First-principles data

According to HSE06+D3(BJ), a neutral S-on-W antisite (3-fold site) in W2V2S5Te3 (space group Pm) (24-atom cell) has an average DOS within approximately ±0.4 eV of the Fermi level of 0.256 states/eV per atom. At the DFT-r2SCAN level, the neutral Pdᵢ defect in YPd₂Si (space group P6₃/mmc) (32-atom cell) shows an average DOS within approximately ±0.4 eV of the Fermi level of 0.485 states/eV per atom. At the BEEF-vdW level, a neutral Al vacancy (site 2 of 5) in WMoAl10 (space group P312) (36-atom cell) (remark: doubtful: the average over energy may be far from the value at the Fermi level itself, and can even change the other way) shows an average DOS within approximately ±0.4 eV of the Fermi level of 0.324 states/eV per atom. According to r2SCAN-L, PuBr₃ (space group Cmcm) (remark: doubtful) has an average DOS within approximately ±0.4 eV of the Fermi level of 0.852 states/eV per atom and a DOS spin polarization near E_F of 100 %.